{"formula": "TiAl3", "sg": "I4/mmm", "case": "vacancy-mediated migration of bismuth, Al-site substitutional–vacancy pair, vacancy also on the Al site", "xc": "PBEsol on r2SCAN geometries", "remark": "the same calculation in r2SCAN missed its lab check; an upper bound", "extrinsic diffusion activation energy (fixed vacancy concentration) [eV]": 0.43}
{"formula": "NbSi2", "sg": "P6_222", "case": "vacancy-mediated migration of magnesium, Si-site substitutional–vacancy pair, vacancy also on the Si site", "xc": "optB86b-vdW on r2SCAN geometries", "remark": "the same calculation in r2SCAN missed its lab check", "extrinsic diffusion activation energy (fixed vacancy concentration) [eV]": 0.73}
{"formula": "Ru2Al3", "sg": "I4/mmm", "case": "Sb migration by the vacancy mechanism, starting from Sb on Ru's site and a vacancy of Ru, whose lowest pair has Sb moved to Al's site", "xc": "RPBE on r2SCAN geometries", "remark": "the same calculation in r2SCAN missed its lab check; an upper bound", "extrinsic diffusion activation energy (fixed vacancy concentration) [eV]": 2.74}
{"formula": "MoSi2", "sg": "I4/mmm", "case": "vacancy-mediated migration of niobium, Mo-site substitutional–vacancy pair, vacancy also on the Mo site", "xc": "r²SCAN", "remark": "this method missed its lab check; may not be converged with the cell's size; a structure wasn't relaxed in its final electronic state; an upper bound", "extrinsic diffusion activation energy (fixed vacancy concentration) [eV]": 6.34}
{"formula": "OsAl", "sg": "Pm-3m", "case": "vacancy-mediated migration of sodium, Os-site substitutional–vacancy pair, vacancy also on the Os site", "xc": "r²SCAN", "remark": "this method missed its lab check; an upper bound", "extrinsic diffusion activation energy (fixed vacancy concentration) [eV]": 2.56}
{"formula": "VN", "sg": "P-6m2", "case": "vacancy-mediated migration of rhodium, V-site substitutional–vacancy pair, vacancy also on the V site", "xc": "RPBE on r2SCAN geometries", "remark": "the same calculation in r2SCAN missed its lab check", "extrinsic diffusion activation energy (fixed vacancy concentration) [eV]": 2.12}
{"formula": "AuAl2", "sg": "Fm-3m", "case": "vacancy-mediated migration of antimony, Al-site substitutional–vacancy pair, vacancy also on the Al site", "xc": "r²SCAN", "remark": "this method missed its lab check", "extrinsic diffusion activation energy (fixed vacancy concentration) [eV]": 0.76}
{"formula": "Ni2Al3", "sg": "P-3m1", "case": "vacancy-mediated migration of sodium, Ni-site substitutional–vacancy pair, vacancy also on the Ni site", "xc": "optB86b-vdW on r2SCAN geometries", "remark": "the same calculation in r2SCAN missed its lab check; an upper bound", "extrinsic diffusion activation energy (fixed vacancy concentration) [eV]": 1.33}
{"formula": "Ta2C", "sg": "P-3m1", "case": "Na migration by the vacancy mechanism, on Ta's site, paired with a vacancy of Ta", "xc": "PBEsol on r2SCAN geometries", "remark": "the same calculation in r2SCAN missed its lab check", "extrinsic diffusion activation energy (fixed vacancy concentration) [eV]": 2.67}
{"formula": "W2C", "sg": "P-31m", "case": "Cd migration by the vacancy mechanism, on W's site, paired with a vacancy of W", "xc": "RPBE on r2SCAN geometries", "remark": "the same calculation in r2SCAN missed its lab check", "extrinsic diffusion activation energy (fixed vacancy concentration) [eV]": 2.86}
{"formula": "Mo2C", "sg": "Pbcn", "case": "vacancy-mediated migration of scandium, replacing molybdenum, paired with a molybdenum vacancy, with a < c < b", "xc": "optB86b-vdW on r2SCAN geometries", "remark": "the same calculation in r2SCAN missed its lab check", "extrinsic diffusion activation energy (fixed vacancy concentration) [eV]": 2.58}
{"formula": "TaC", "sg": "Fm-3m", "case": "vacancy-mediated migration of indium, C-site substitutional–vacancy pair, vacancy also on the C site", "xc": "r²SCAN", "remark": "this method missed its lab check", "extrinsic diffusion activation energy (fixed vacancy concentration) [eV]": 2.89}
{"formula": "ZrN", "sg": "Fm-3m", "case": "Bi migration by the vacancy mechanism, on N's site, paired with a vacancy of N", "xc": "RPBE on r2SCAN geometries", "remark": "the same calculation in r2SCAN missed its lab check", "extrinsic diffusion activation energy (fixed vacancy concentration) [eV]": 2.55}
{"formula": "Ni2Si", "sg": "Pnma", "case": "Co migration by the vacancy mechanism, on Ni's site, paired with a vacancy of Ni, axes b < a < c", "xc": "PBEsol on r2SCAN geometries", "remark": "the same calculation in r2SCAN missed its lab check", "extrinsic diffusion activation energy (fixed vacancy concentration) [eV]": 1.37}
{"formula": "Ti3SiC2", "sg": "P6_3/mmc", "case": "vacancy-mediated migration of chromium, Si-site substitutional–vacancy pair, vacancy also on the Si site", "xc": "PBEsol on r2SCAN geometries", "remark": "the same calculation in r2SCAN missed its lab check", "extrinsic diffusion activation energy (fixed vacancy concentration) [eV]": 0.83}
{"formula": "Al3Sc", "sg": "Pm-3m", "case": "Bi migration by the vacancy mechanism, on Al's site, paired with a vacancy of Al", "xc": "optB86b-vdW on r2SCAN geometries", "remark": "the same calculation in r2SCAN missed its lab check", "extrinsic diffusion activation energy (fixed vacancy concentration) [eV]": 0.53}
{"formula": "HfN", "sg": "Fm-3m", "case": "vacancy-mediated migration of beryllium, N-site substitutional–vacancy pair, vacancy also on the N site", "xc": "r²SCAN", "remark": "this method missed its lab check", "extrinsic diffusion activation energy (fixed vacancy concentration) [eV]": 3.87}
{"formula": "Nb2N", "sg": "P-31m", "case": "vacancy-mediated migration of tantalum, Nb-site substitutional–vacancy pair, vacancy also on the Nb site", "xc": "optB86b-vdW on r2SCAN geometries", "remark": "the same calculation in r2SCAN missed its lab check", "extrinsic diffusion activation energy (fixed vacancy concentration) [eV]": 3.35}
{"formula": "RuSi", "sg": "Pm-3m", "case": "Ni migration by the vacancy mechanism, on Ru's site, paired with a vacancy of Ru", "xc": "RPBE on r2SCAN geometries", "remark": "the same calculation in r2SCAN missed its lab check; an upper bound", "extrinsic diffusion activation energy (fixed vacancy concentration) [eV]": 3.06}
{"formula": "IrSi", "sg": "Pnma", "case": "vacancy-mediated migration of copper, at a Si lattice site with a paired Si vacancy, cell axes ordered b < a < c", "xc": "optB86b-vdW on r2SCAN geometries", "remark": "the same calculation in r2SCAN missed its lab check", "extrinsic diffusion activation energy (fixed vacancy concentration) [eV]": 0.46}
{"formula": "Ti2N", "sg": "P42/mnm", "case": "Na migration by the vacancy mechanism, on Ti's site, paired with a vacancy of Ti", "xc": "optB86b-vdW on r2SCAN geometries", "remark": "the same calculation in r2SCAN missed its lab check", "extrinsic diffusion activation energy (fixed vacancy concentration) [eV]": 1.93}
{"formula": "TaB2", "sg": "P6/mmm", "case": "vacancy-mediated migration of manganese, Ta-site substitutional–vacancy pair, vacancy also on the Ta site", "xc": "PBEsol on r2SCAN geometries", "remark": "the same calculation in r2SCAN missed its lab check; an upper bound", "extrinsic diffusion activation energy (fixed vacancy concentration) [eV]": 5.24}
{"formula": "Mo3Al", "sg": "Pm-3n", "case": "vacancy-mediated migration of niobium, Mo-site substitutional–vacancy pair, vacancy also on the Mo site", "xc": "RPBE on r2SCAN geometries", "remark": "the same calculation in r2SCAN missed its lab check; an upper bound", "extrinsic diffusion activation energy (fixed vacancy concentration) [eV]": 3.21}
{"formula": "ZrC", "sg": "Fm-3m", "case": "vacancy-mediated migration of silicon, C-site substitutional–vacancy pair, vacancy also on the C site", "xc": "RPBE on r2SCAN geometries", "remark": "the same calculation in r2SCAN missed its lab check", "extrinsic diffusion activation energy (fixed vacancy concentration) [eV]": 2.35}
{"formula": "ZrB2", "sg": "P6/mmm", "case": "Re migration by the vacancy mechanism, on Zr's site, paired with a vacancy of Zr", "xc": "optB86b-vdW on r2SCAN geometries", "remark": "the same calculation in r2SCAN missed its lab check; may not be converged with the cell's size", "extrinsic diffusion activation energy (fixed vacancy concentration) [eV]": 5.10}
{"formula": "RuAl", "sg": "Pm-3m", "case": "Cd migration by the vacancy mechanism, on Ru's site, paired with a vacancy of Ru", "xc": "r²SCAN", "remark": "this method missed its lab check; an upper bound", "extrinsic diffusion activation energy (fixed vacancy concentration) [eV]": 2.11}
{"formula": "RhSi", "sg": "Pnma", "case": "vacancy-mediated migration of nickel, at a Si lattice site with a paired Si vacancy, cell axes ordered b < a < c", "xc": "RPBE on r2SCAN geometries", "remark": "the same calculation in r2SCAN missed its lab check", "extrinsic diffusion activation energy (fixed vacancy concentration) [eV]": 0.23}
{"formula": "ScAl", "sg": "Pm-3m", "case": "vacancy-mediated migration of platinum, Sc-site substitutional–vacancy pair, vacancy also on the Sc site", "xc": "r²SCAN", "remark": "this method missed its lab check; the whole cell distorts, so it may depend on the cell's size; may not be converged with the cell's size; an upper bound", "extrinsic diffusion activation energy (fixed vacancy concentration) [eV]": 0.96}
{"formula": "TiSi", "sg": "Pnma", "case": "Ag migration by the vacancy mechanism, on Ti's site, paired with a vacancy of Ti, axes b < c < a", "xc": "r²SCAN", "remark": "this method missed its lab check", "extrinsic diffusion activation energy (fixed vacancy concentration) [eV]": 2.86}
{"formula": "PtAl2", "sg": "Fm-3m", "case": "Be migration by the vacancy mechanism, on Al's site, paired with a vacancy of Al", "xc": "PBEsol on r2SCAN geometries", "remark": "the same calculation in r2SCAN missed its lab check", "extrinsic diffusion activation energy (fixed vacancy concentration) [eV]": 0.86}
{"formula": "TiSi2", "sg": "Cmcm", "case": "vacancy-mediated migration of niobium, replacing titanium, paired with a titanium vacancy, with a < c < b", "xc": "optB86b-vdW on r2SCAN geometries", "remark": "the same calculation in r2SCAN missed its lab check; an upper bound", "extrinsic diffusion activation energy (fixed vacancy concentration) [eV]": 5.19}
{"formula": "NbB2", "sg": "P6/mmm", "case": "vacancy-mediated migration of bismuth, Nb-site substitutional–vacancy pair, vacancy also on the Nb site", "xc": "optB86b-vdW on r2SCAN geometries", "remark": "the same calculation in r2SCAN missed its lab check", "extrinsic diffusion activation energy (fixed vacancy concentration) [eV]": 5.38}